[HSE06 hybrid DFT] CsLuS2 (space group R-3m): calculated lowest direct band-gap energy E_dir = 3.785 eV
[evGW0@r²SCAN] AgGa2LiS4 (space group I-42m), +1.2% (001) biaxial strain: calculated lowest direct band-gap energy E_dir = 2.940 eV
[HISS+SOC] BaPb4SrTe6 (space group C2/m), under uniaxial strain of -2.4% in the [010] direction (remark: doubtful: the step to a band edge, which was taken from another method's bands, may not hold here): calculated lowest direct band-gap energy E_dir = 1.051 eV
[DD-r²SCANH] Na2RbPS4 (space group I-42m): calculated lowest direct band-gap energy E_dir = 5.040 eV
[HISS] AgGaHg2O4 (space group I-42m) (remark: doubtful): calculated lowest direct band-gap energy E_dir = 1.044 eV
[r²SCAN50] Ag2HgZrTe4 (space group I-42m): calculated lowest direct band-gap energy E_dir = 3.425 eV
[GLLB-SC] Be2Cd2STe3 (space group Pmm2), on the lattice of Be2Hg2STe3: calculated lowest direct band-gap energy E_dir = 1.935 eV
[HSEsol] AuBrLi2 (space group Fm-3m): calculated lowest direct band-gap energy E_dir = 0.532 eV, direction-averaged hole mass m_h (harmonic mean) = 0.131 m₀
[HISS] Cu2ZnSnSeSTe2 (space group Cm) (remark: doubtful): calculated lowest direct band-gap energy E_dir = 0.897 eV
[GW (G0W0 from r²SCAN)] CaGaH5 (space group P21): calculated lowest direct band-gap energy E_dir = 4.887 eV
[DFT-LDA] scheelite GeHfO4, under uniaxial strain of +2.4% in the [100] direction: calculated lowest direct band-gap energy E_dir = 4.053 eV
[DFT-LDA] GaInNa2S4 (space group I-4): calculated lowest direct band-gap energy E_dir = 2.201 eV
[DFT (PBEsol)] LiBSe2 (space group I-42d): calculated lowest direct band-gap energy E_dir = 1.815 eV
[evGW0@r²SCAN] Cs4CuO2RbTe (space group P4/mmm): calculated lowest direct band-gap energy E_dir = 1.972 eV
[HSE06 hybrid DFT] Be2SSe (space group I-42d), at 8 GPa: calculated lowest direct band-gap energy E_dir = 3.531 eV
[M05-2X] wurtz-stannite CdCu2S4Si, under uniaxial strain of +0.75% in the [010] direction: calculated lowest direct band-gap energy E_dir = 5.055 eV; vs measured: unstrained CdCu2S4Si (orthorhombic, Pmn21): band gap = 2.45 eV